Compound, Symmetry, Case, Method, Result
MoRu3, Pmm2, -1% uniaxial strain along [010], DFT (r2SCAN), unit-cell parameter a 2.757 angstrom; b 4.289 angstrom; c lattice constant 4.729 angstrom; mass per unit volume 11.86 g/cm^3; ⟨dNN⟩ 2.661 angstrom; d_min(Ru–first shell) 2.651 angstrom
triclinic Cu2ZnCdGa2S6, P1, -, hybrid DFT (HSE06), largest Cd–ligand distance in the first coordination shell 2.590 angstrom
orthorhombic WMo3VC5, Amm2, uniaxially strained by +1% along [001], DFT (r2SCAN), largest W–ligand distance in the first coordination shell 2.193 angstrom; average transverse strain -0.225 %
La6HfSc2, C2/m, C2/m order with 33% unlike pairs, DFT-PBEsol, electronic DOS in a window of about ±0.4 eV centered on the Fermi energy 1.487 states/eV per atom; energy difference ΔE with respect to the Immm ordered configuration -1.659 meV/atom
Cu4Sb4Se3STe4, Pm, -, TASK, computed lowest direct bandgap 0.854 eV
monoclinic SnTiBr6, C2/m, lattice fixed to that of SnZrBr6, rev-vdW-DF2, computed lowest direct bandgap 0.905 eV
tetragonal Mn2Co2Pd2GaAl, P-4m2, -, HSE03, electronic DOS in a window of about ±0.2 eV centered on the Fermi energy 0.337 states/eV per atom; spin polarization near EF -21.47 %; maximum local spin moment 4.149 Bohr magnetons
In2AlN2Sb, P-3m1, -, hybrid DFT (HSE06), V/N 15.4 Å^3/atom